TiCrN2 (space group Imma) | LDA | calculated energy gap 0.00 eV